Computed values

compound	case	method	remark	net areal density of Ni atoms added per cycle at 400 °C [atoms/nm²]	net areal density of Si atoms added per cycle at 400 °C [atoms/nm²]
thermal ALD of Ni2Si on Ni-terminated δ-Ni2Si(100) (axes b < a < c) from Ni(iPr-amd)2, then SiH4	doses: 10 Pa for 2 s then 100 Pa for 10 s, with 5 s purges, iPr-amd: N,N'-diisopropylacetamidinate	a mean-field microkinetic model on RPBE//rev-vdW-DF2 (worse than guessing on published processes)	this model missed its lab check; growth from the precursor alone may be false; the model has no sink for the precursor's carbon, so any that stays limits growth; saturation is unsure, as dense layers rebuild the surface; no growth of Ni2Si; that may be false, as this functional puts deposition too far uphill	0.00	0.00